Computed values

PBEsol+SOC gives the (110) surface of Co5InAl4 [P4/mmm] (4.0 Å film) a mean density of states in a window of roughly ±0.2 eV centred on E_F of 1.329 states/eV per atom, a max. atomic spin moment m_s of 1.317 μ_B and a largest magnitude of the atomic orbital moment μ_L of 0.089 μ_B. DFT-HSE06 gives the (11-20) surface of Mg2Pd3Sb [P-3m1] (4.5 Å film) (remark: doubtful) a mean density of states in a window of roughly ±0.2 eV centred on E_F of 0.244 states/eV per atom. DFT-PBEsol predicts that cubic AgAuMg₂ (110) [Fm-3m, #225] (18.5 Å thick film) has a mean density of states in a window of roughly ±0.2 eV centred on E_F of 0.305 states/eV per atom. DFT-PBEsol gives orthorhombic AlScGe (010) [Cmcm, #63] (4.9 Å thick film) a mean density of states in a window of roughly ±0.2 eV centred on E_F of 0.359 states/eV per atom. DFT-r2SCAN gives hexagonal VTaB₄ (11-20) [P6/mmm, #191] (6.1 Å thick film) a mean density of states in a window of roughly ±0.2 eV centred on E_F of 0.236 states/eV per atom. DFT (LDA) predicts that tetragonal Co₂MgB₂ (100) [I4/mmm, #139] (6.9 Å thick film) has a mean density of states in a window of roughly ±0.2 eV centred on E_F of 0.411 states/eV per atom. optB88-vdW gives tetragonal Cu₃Ag₇ (110) [P4/mmm, #123] (6.0 Å thick film) (remark: doubtful) a mean density of states in a window of roughly ±0.2 eV centred on E_F of 0.251 states/eV per atom. DFT-PBEsol predicts that the (10-11) surface of Co2Ni3 [R-3m] (8.4 Å film) has a mean density of states in a window of roughly ±0.2 eV centred on E_F of 1.283 states/eV per atom, a spin polarisation of the electronic states near the Fermi level of -75.80 % and a max. atomic spin moment m_s of 1.886 μ_B. BEEF-vdW gives the (100) surface of AgSn5Sb4 [I4/mmm] (12.0 Å film) a mean density of states in a window of roughly ±0.2 eV centred on E_F of 0.411 states/eV per atom. r2SCAN+rVV10 gives tetragonal CuNiNb₆ (100) [I4/mmm, #139] (11.6 Å thick film) a mean density of states in a window of roughly ±0.2 eV centred on E_F of 1.050 states/eV per atom. DFT-PBEsol predicts that monoclinic Au₃Pd₈ (100) [C2/m, #12] (8.5 Å thick film) has a mean density of states in a window of roughly ±0.2 eV centred on E_F of 1.557 states/eV per atom. DFT (LDA) predicts that hexagonal ordered W₀.₅Mo₀.₅Ge [P-6m2, #187] has a mean density of states in a window of roughly ±0.2 eV centred on E_F of 0.342 states/eV per atom and a mean carrier speed at the Fermi energy of 4.387 10⁵ m/s.